Computed values

gaseous AlMe3(PMe3), name: trimethyl(trimethylphosphine)aluminium | ωB97M-V//ωB97X-D3(BJ) | weight of C-centered 2p orbitals in the vertical-ionization hole orbital: 76 % | weight of Al-centered 3p orbitals in the vertical-ionization hole orbital: 9 % | weight of H-centered 1s orbitals in the vertical-ionization hole orbital: 6 % | weight of C-centered 2s orbitals in the vertical-ionization hole orbital: 5 % | r_rms of the orbital vacated on vertical ionisation: 2.0 Å
gaseous WO2Et2, name: diethyldioxotungsten | ωB97M-V//ωB97X-D3(BJ) | weight of C-centered 2p orbitals in the vertical-ionization hole orbital: 54 % | weight of O-centered 2p orbitals in the vertical-ionization hole orbital: 24 % | weight of H-centered 1s orbitals in the vertical-ionization hole orbital: 9 % | weight of W-centered 5d orbitals in the vertical-ionization hole orbital: 9 % | r_rms of the orbital vacated on vertical ionisation: 2.2 Å
gaseous InCl2(OPh), name: dichloro(phenoxo)indium | ωB97M-V//ωB97X-D3(BJ) | weight of C-centered 2p orbitals in the vertical-ionization hole orbital: 77 % | weight of O-centered 2p orbitals in the vertical-ionization hole orbital: 19 % | r_rms of the orbital vacated on vertical ionisation: 2.0 Å
gaseous ZnMe(hfac), name: (hexafluoroacetylacetonato)(methyl)zinc | ωB97M-V//ωB97X-D3(BJ) | weight of C-centered 2p orbitals in the vertical-ionization hole orbital: 56 % | weight of O-centered 2p orbitals in the vertical-ionization hole orbital: 39 % | contribution from outside the free atoms' occupied shells to the orbital emptied by vertical ionisation: 4 % | r_rms of the orbital vacated on vertical ionisation: 1.7 Å